Simulation summary

Compound; Space group; Functional; Mean electron effective mass [m_e]
monoclinic SrCaSn(PO4)2; P21/m, No. 11; r²SCAN; 1.90